transition-state theory on r²SCAN+rVV10 gives the reaction N-H* + Ru(EtCp)(dmpd) → N-Ru(EtCp)* + Hdmpd (Ru(EtCp)(dmpd) = (2,4-dimethylpentadienyl)(ethylcyclopentadienyl)ruthenium) at a full inhibitor layer of acetylacetone (enol) (bound by Hacac + NH2* → C5H7O2* + NH3; 3.4 per nm²) on amorphous Si3N4 with 4.3 NH2 and 4.3 NH per nm² (1.16 nm² cell, gas at 10 Pa) (remark: not checked against measurements; from a constrained structure, not a true saddle; its edge-sharing tetrahedra may be unusually reactive; one patch of a glass that a learned potential made; other bonds change too; the final products' energy is unknown; the slab has a lower form; with estimated vibrations) a log10 of the site-normalized net reaction rate in s⁻¹ at 150 °C, with competing channels neglected of -65.3, a log10 of the site-normalized net reaction rate in s⁻¹ at 250 °C, with competing channels neglected of -53.0 and a log10 of the site-normalized net reaction rate in s⁻¹ at 350 °C, with competing channels neglected of -44.6.
transition-state theory on r²SCAN+rVV10 gives the reaction Ru(tmm)(CO)3 → Ru(tmm)(CO)2* + CO (Ru(tmm)(CO)3 = tricarbonyl(trimethylenemethane)ruthenium) at a full inhibitor layer of butylphosphonic acid (bound by BuPO3H2 + H* → PC4H10O3* + H2; 5.1 per nm²) on H/Si(100)-(2×1) at one H per dimer atom (1.18 nm² surface unit cell, gas-phase pressure of 10 Pa) (remark: not checked against measurements; a surface atom is drawn up, over an unknown barrier; from a constrained structure, not a true saddle; its electronic state is in doubt; other bonds change too; the final products' energy is unknown; with estimated vibrations) a log10 of the site-normalized net reaction rate in s⁻¹ at 150 °C, with competing channels neglected of -62.4, a log10 of the site-normalized net reaction rate in s⁻¹ at 250 °C, with competing channels neglected of -50.3 and a log10 of the site-normalized net reaction rate in s⁻¹ at 350 °C, with competing channels neglected of -42.1.
transition-state theory on optB88-vdW//r²SCAN+rVV10 gives the reaction O-H* + Ru(dmpd)2 → O-Ru(dmpd)* + Hdmpd (Ru(dmpd)2 = bis(2,4-dimethylpentadienyl)ruthenium) at a full inhibitor layer of acetic acid (bound by AcOH + OH* → C2H3O2* + H2O; 3.4 per nm²) on amorphous SiO₂ surface with an OH density of 4.1 nm⁻² (1.45 nm² surface unit cell, gas-phase pressure of 10 Pa) (remark: not checked against measurements; from a constrained structure, not a true saddle; one patch of a glass that a learned potential made; the slab has a lower form; with estimated vibrations) a log10 of the site-normalized net reaction rate in s⁻¹ at 150 °C, with competing channels neglected of -6.5, a log10 of the site-normalized net reaction rate in s⁻¹ at 250 °C, with competing channels neglected of -5.6 and a log10 of the site-normalized net reaction rate in s⁻¹ at 350 °C, with competing channels neglected of -4.9.
transition-state theory on rev-vdW-DF2//r²SCAN+rVV10 gives the reaction OH* + BuSH → SBu* + H2O (BuSH = butanethiol) on amorphous HfO₂ surface with an OH density of 6.7 nm⁻² (1.19 nm² surface unit cell, gas-phase pressure of 10 Pa) (remark: this method missed its lab check on sticking probabilities; a lower path may exist; one patch of a glass that a learned potential made; the product can fall back, so it assumes a further step that takes 1 s; with estimated vibrations) a log10 of the site-normalized net reaction rate in s⁻¹ at 150 °C, with competing channels neglected of -8.6, a log10 of the site-normalized net reaction rate in s⁻¹ at 250 °C, with competing channels neglected of -6.5, a log10 of the site-normalized net reaction rate in s⁻¹ at 350 °C, with competing channels neglected of -5.1 and a log10 of the site-normalized net reaction rate in s⁻¹ at 450 °C, with competing channels neglected of -4.0.
transition-state theory on r²SCAN+rVV10 gives the reaction Hf(NMe2)4 → Hf(NMe2)3* + NMe2* (Hf(NMe2)4 = tetrakis(dimethylamido)hafnium) at a full inhibitor layer of 1-hexyne (bound by BuCCH → C6H9* + ½ H2; 5.4 per nm²) on bare tungsten(110) (1.48 nm² surface unit cell, gas-phase pressure of 10 Pa) (remark: not checked against measurements; from a constrained structure, not a true saddle; the final products' energy is unknown; with estimated vibrations) a log10 of the site-normalized net reaction rate in s⁻¹ at 150 °C, with competing channels neglected of -74.5, a log10 of the site-normalized net reaction rate in s⁻¹ at 250 °C, with competing channels neglected of -61.6 and a log10 of the site-normalized net reaction rate in s⁻¹ at 350 °C, with competing channels neglected of -52.8.
transition-state theory on HSE06-D3(BJ)//r²SCAN+rVV10 gives the reaction O-H* + MoO2Cl2 → O-MoO2Cl* + HCl at a full inhibitor layer of CF3C2H4SH (bound by CF3C2H4SH + OH* → C3H4SF3* + H2O; 2.7 per nm²) on amorphous Al₂O₃ surface with an OH density of 7.2 nm⁻² (1.11 nm² surface unit cell, gas-phase pressure of 10 Pa) (remark: not checked against measurements; an unconfirmed saddle; one patch of a glass that a learned potential made; the separated products may be too high; the slab has a lower form; with estimated vibrations) a log10 of the site-normalized net reaction rate in s⁻¹ at 250 °C, with competing channels neglected of -1.3, a log10 of the site-normalized net reaction rate in s⁻¹ at 400 °C, with competing channels neglected of -0.9 and a log10 of the site-normalized net reaction rate in s⁻¹ at 550 °C, with competing channels neglected of -0.7.
transition-state theory on rev-vdW-DF2//r²SCAN+rVV10 predicts that the reaction [C2H3O2]* + TiCl4 → Cl* + [C2H3O2]TiCl3* at a full inhibitor layer of acetic acid (bound by AcOH → C2H3O2* + ½ H2; 5.6 per nm²) on bare TiN(100) (1.78 nm² cell, gas at 10 Pa) (remark: not checked against measurements; an unconfirmed saddle; the adsorbed precursor is ionized, so this holds only at about one per cell; the product can fall back, so it assumes a further step that takes 1 s; with estimated vibrations) has a log10 of the site-normalized net reaction rate in s⁻¹ at 150 °C, with competing channels neglected of -13.7, a log10 of the site-normalized net reaction rate in s⁻¹ at 250 °C, with competing channels neglected of -13.8 and a log10 of the site-normalized net reaction rate in s⁻¹ at 350 °C, with competing channels neglected of -13.8.
transition-state theory on rev-vdW-DF2//r²SCAN+rVV10 predicts that the reaction [C5H6O2]H* + Hf(NEtMe)4 → [C5H6O2]Hf(NEtMe)3* + HNEtMe (Hf(NEtMe)4 = tetrakis(ethylmethylamido)hafnium) at a full inhibitor layer of acetylacetone (enol) (bound by Hacac → C5H7O2* + ½ H2; 2.5 per nm²), less one molecule per cell, on bare ruthenium(0001) (1.57 nm² surface unit cell, gas-phase pressure of 10 Pa) (remark: not checked against measurements; with estimated vibrations) has a log10 of the site-normalized net reaction rate in s⁻¹ at 150 °C, with competing channels neglected of 3.9, a log10 of the site-normalized net reaction rate in s⁻¹ at 250 °C, with competing channels neglected of 2.2 and a log10 of the site-normalized net reaction rate in s⁻¹ at 350 °C, with competing channels neglected of 0.8.
transition-state theory on rev-vdW-DF2//r²SCAN+rVV10 gives the reaction HfCp(NMe2)3 → C11H22HfN3* + H* (by C-H scission; HfCp(NMe2)3 = (cyclopentadienyl)tris(dimethylamido)hafnium) at a full inhibitor layer of butyl(dimethylamino)dimethylsilane (bound by SiMe2(nBu)(NMe2) → SiC8H20N* + ½ H2; 1.3 per nm²) on bare copper(111) (1.48 nm² surface unit cell, gas-phase pressure of 10 Pa) (remark: not checked against measurements; a product has no bond to the surface, and might desorb; assumes that the H is carried off; with estimated vibrations) a log10 of the site-normalized net reaction rate in s⁻¹ at 150 °C, with competing channels neglected of -7.8, a log10 of the site-normalized net reaction rate in s⁻¹ at 250 °C, with competing channels neglected of -6.8 and a log10 of the site-normalized net reaction rate in s⁻¹ at 350 °C, with competing channels neglected of -6.1.
transition-state theory on optB88-vdW//r²SCAN+rVV10 predicts that the reaction C3H9OSi* + H* → C3H10OSi at a full inhibitor layer of (dimethylamino)trimethylsilane (bound by SiMe3(NMe2) + H* → SiC3H9* + C2H7N; 2.7 per nm²) on OH-terminated a-WO₃ (4.1 OH/nm²) as a model for tungsten native oxide (lateral cell area: 1.46 nm²) (remark: r2SCAN+rVV10 missed its lab check on layers' densities and losses; no saddle was found; one patch of a glass that a learned potential made; the loss may only thin the layer) has a log10 of the site-normalized net reaction rate in s⁻¹ at 150 °C, with competing channels neglected of -12.2, a log10 of the site-normalized net reaction rate in s⁻¹ at 250 °C, with competing channels neglected of -6.2, a log10 of the site-normalized net reaction rate in s⁻¹ at 350 °C, with competing channels neglected of -2.1 and a log10 of the site-normalized net reaction rate in s⁻¹ at 450 °C, with competing channels neglected of 0.8.
transition-state theory on optB88-vdW//r²SCAN+rVV10 gives the reaction [C2H5S]* + MoO2Cl2 → Cl* + [C2H5S]MoO2Cl* at a full inhibitor layer of ethanethiol (bound by EtSH → C2H5S* + ½ H2; 5.9 per nm²) on bare molybdenum(110) (1.54 nm² surface unit cell, gas-phase pressure of 10 Pa) (remark: not checked against measurements; from a constrained structure, not a true saddle; its electronic state is in doubt; the adsorbed precursor is ionized, so this holds only at about one per cell; the product can fall back, so it assumes a further step that takes 1 s; the top may be a constrained point on the way into the layer; with estimated vibrations) a log10 of the site-normalized net reaction rate in s⁻¹ at 250 °C, with competing channels neglected of -3.4, a log10 of the site-normalized net reaction rate in s⁻¹ at 400 °C, with competing channels neglected of -5.6 and a log10 of the site-normalized net reaction rate in s⁻¹ at 550 °C, with competing channels neglected of -7.2.
transition-state theory on HSE06-D3(BJ)//r²SCAN+rVV10 predicts that the reaction O-H* + Zr(NMe2)4 → O-Zr(NMe2)3* + HNMe2 (Zr(NMe2)4 = tetrakis(dimethylamido)zirconium) at a full inhibitor layer of bis(dimethylamino)dimethylsilane (bound by SiMe2(NMe2)2 + H* → SiC4H12N* + C2H7N; 2.3 per nm²) on hydroxylated monoclinic ZrO2(-111), with 4.5 bridging OH per nm² (1.33 nm² cell, gas at 10 Pa) (remark: not checked against measurements; from a constrained structure, not a true saddle; the final products' energy is unknown; the reference layer relaxed to a lower form; with estimated vibrations) has a log10 of the site-normalized net reaction rate in s⁻¹ at 150 °C, with competing channels neglected of -63.9, a log10 of the site-normalized net reaction rate in s⁻¹ at 250 °C, with competing channels neglected of -53.3 and a log10 of the site-normalized net reaction rate in s⁻¹ at 350 °C, with competing channels neglected of -46.1.